formula  space group  system  theory  substitution energy [eV]
In$_{4}$Ga$_{3}$AlSb$_{8}$  Pm, #6  Si at the Ga position (site 1 of 3), substitution level 1/6  PET-MAD-S 1.6 (machine-learned potential)  1.1